DFT results

With rev-vdW-DF2, we obtain for an ordered monolayer of the thiol C6HF5S (R-SH → RS* + ½ H2, R = pentafluorophenyl) on pristine RuAl(110) (packing density 3.19 molecules/nm², 2 per supercell) (remark: this kind of calculation missed its lab check; r2SCAN+rVV10's magnetism here may be an artefact; such changes were mostly too negative) a coating-induced work function change of 0.26 eV. With r2SCAN+rVV10, we obtain for a surface W atom (bonded to 10 W, and to C of the adsorbate; 0.1 Å above the adsorbate-free surface's top heavy atom; one of 3 alike) beside the adsorbed product of the step Co(C5H5)(CO)* → Co(C5H5)* + CO* (earlier: CoCp(CO)2 dissociates at its bond to CO) on clean (110) surface of tungsten (areal coverage of 0.88 per square nanometer) (remark: the product may have lower forms) a minimum W–W bond length of 2.73 Å, a maximum W–W bond length of 3.18 Å and a bond length between surface W and adsorbate C of 1.98 Å. Calculations on an O atom (bonded to 3 In and 1 Zn at 2.16 to 2.22 Å) in amorphous mixed oxide of indium, gallium and zinc in the atomic proportions 3:1:1 (quenched sample no. 5, free of defects) with r2SCAN (remark: such values missed their lab check; a learned potential made the glass) yield an oxygen-17 quadrupolar coupling C_Q of -2.98 MHz and an asymmetry parameter of the nuclear quadrupole interaction of 0.33. With PBEsol, we obtain for P42/nmc-phase ZrO2 whose cation sites are 3.12% La and whose anion sites are 1.56% H (no applied stress, one SQS realization with cell contents Zr31LaO63H) (remark: not checked against measurements) an ε∞ (mean) of 5.58. Calculations on the reaction O-Sb(NMe2)2* + H2O → O-Sb(NMe2)(OH)* + HNMe2 (co-reactant's ligand exchange; following O-H* + Sb(NMe2)3 → O-Sb(NMe2)2* + HNMe2; the grafted Sb is bonded to one O of the surface) on α-cristobalite SiO2(101) with 4.9 single silanols per nm² (1.63 nm² cell) with r2SCAN+rVV10 (remark: the saddle covers only a later part of the step) yield a lower bound on the imaginary frequency of the transition state of 146 1/cm. Calculations on a (111) superlattice of perovskite SrTiO3 and BaZrO3 (1 and 1 cation planes in turn, stress-free, space group I-4, pseudocubic axes a ≤ b ≤ c) with PBEsol on r2SCAN+rVV10 geometries (remark: this method missed its lab check; its symmetry isn't settled) yield an ε∞,aa of 5.51, a clamped-ion permittivity along the b axis of 5.51 and an ε∞ along c of 5.54. With LC-ωPBE-D3(BJ)/SMD//B3LYP-D4, we obtain for Si-H bond oxidation by H2O2 together with NH3 in water, with the Si(SiH3)2(OH)-H cluster representing silicon (multi-step oxidation pathway, 3 extra explicit waters, 1 mol L⁻¹ pre-associated etchant) (remark: this method missed its lab check) a G(reactant complex) − G(separated reactants) at 25 °C of 16.6 kJ/mol, a relative Gibbs energy of TS1 (Si-O bond forming and H transfer, 25 °C, separated reactants taken as zero) of 36.3 kJ/mol, a relative Gibbs energy of the intermediate adduct (25 °C, separated reactants taken as zero) of 30.0 kJ/mol, a Gibbs energy at 25 °C of the 2nd TS (forming bond H–O, breaking bonds Si–H and O–O) minus that of the separated reactants of 121.0 kJ/mol and a relative free energy of the product complex (PC) at 25 °C, with the sum of the isolated reactants set to zero of -418.5 kJ/mol. Calculations on the band of the N-H stretch of NH bonded to Hf and Si (one mode per cell) at the reacting site after the step N-H* + HfCl4 → N-HfCl3* + HCl on amorphous Si3N4 slab bearing 4.3 NH2 and 4.3 NH per square nanometer of surface (supercell cross-section 1.2 nm²) with PBEsol (remark: such values missed their lab check in r2SCAN+rVV10; one small patch, and a learned potential made the glass; the product may have lower forms) yield a harmonic vibrational frequency of 3456 1/cm. With HSE06, we obtain for the Al–vacancy pair (Al_C–V_C) in diamond (C) (total magnetization (μB): 2 for q = -1, 1 for q = -2) (remark: such energies were too low in their lab check) an Eem^vert (e⁻ capture, initial q = -1) of 2.39 eV, a vertical photoionization energy for electron emission from charge state -2 of 2.51 eV, a vertical photoluminescence energy for hole capture at charge -2 of 2.78 eV and a vertical optical ionization energy, hole to the valence band, initial charge state -1 of 2.90 eV. Calculations on a Cl atom (bonded to Nb) of intact adsorbed NbCl5 on clean NiAl(110) surface (areal coverage of 1.08 per square nanometer) with PBEsol ΔSCF on r2SCAN+rVV10 geometries (remark: its lab check passed, but had no case like this; a charge-transfer final state, so the main line may lie higher) yield a binding energy of the Cl 2p3/2 photoemission line (zero at the Fermi level, calibrated using one measured line) of 197.64 eV. With PBE0-D3(BJ)//ωB97X-D3(BJ), we obtain for the gas-phase dissociative electron attachment e⁻ + Cu(MeCp)2 → Cu(MeCp)⁻ + MeCp (remark: not checked against measurements) an Eth (thermochemical, 0 K) of 1.33 eV. With ωB97M-V//r2SCAN+rVV10, we obtain for the reaction O-Zr(NEtMe)3* + H2O → O-Zr(NEtMe)2(OH)* + HNEtMe (co-reactant's ligand exchange; following O-H* + Zr(NEtMe)4 → O-Zr(NEtMe)3* + HNEtMe; the grafted Zr is bonded to one O and one OH of the surface) on amorphous Ta2O5 with 4.7 OH/nm² (periodic surface cell, 1.27 nm²) (remark: r2SCAN+rVV10 missed its lab check on barriers; a barrierless path may exist; a higher saddle may lie on the way; a lower path may exist; one patch of a glass that a learned potential made; other bonds change too; the saddle covers only a later part of the step; the saddle covers only part of the step) a reverse activation energy from the adsorbed products of 0.19 eV.